First-principles data

Crystal & Case & Theory & Remark & Principal ²⁷Al hyperfine value (smallest in size) [MHz] & Principal ²⁷Al hyperfine value (middle in size) [MHz] & Principal ²⁷Al hyperfine value (largest in size) [MHz] \\
\hline
wurtzite AlN & nearest-neighbor Vac$_{Al}$–Sc$_{Al}$ pair, charge -2, spin 1/2, about C1 symmetry, nucleus: Al with 4 N at 1.87 to 1.90 Å, 1.87 Å from the atom with the most spin, the higher in isotropic coupling's size of 2 such & HSE06 & the isotropic part lacks core polarization & -27.0 & -30.4 & -31.0 \\